{"formula": "SrSnSO6", "sg": "P312", "xc": "PBEsol+D3(BJ)", "electron effective mass [electron masses]": 0.43}
{"formula": "Pt3Cu2", "sg": "R-3m", "xc": "HSE", "computed band gap [eV]": 0.0}